Calculated properties

HSE06 hybrid DFT predicts that Sn3Ge3Se3STe2 (Cm) (remark: doubtful: it includes the strain energy of another functional's geometry) has an alloy formation enthalpy from the Cm parent compounds Sn3Ge3Se4Te2 and Sn3Ge3S4Te2 of -5.749 meV per atom. r2SCAN50 gives Sn3Ge3Se2S2Te2 (Cm) (remark: doubtful: it includes the strain energy of another functional's geometry) an alloy formation enthalpy from the Cm parent compounds Sn3Ge3Se4Te2 and Sn3Ge3S4Te2 of -1.447 meV per atom.